Simulation summary

Q: What does r2SCAN+rVV10 give for amorphous zirconium hafnium titanium oxide (Zr<sub>0.76</sub>Hf<sub>0.12</sub>Ti<sub>0.12</sub>O<sub>2</sub>) (remark: a learned potential made the glass)?
A: The electronic dielectric constant is 4.92 and the static dielectric constant is 24.9.